Calculated properties

MACE-MPA-0 (machine-learned potential) run on orthorhombic Ge4NiPt5 (Amm2) finished: formation energy = -0.4 eV/atom
rigid-ion Morse (force field) run on orthorhombic Li2O3Si (Cmc21), (110) facet, 4.7 Å film finished: surface energy = 1.0 J/m2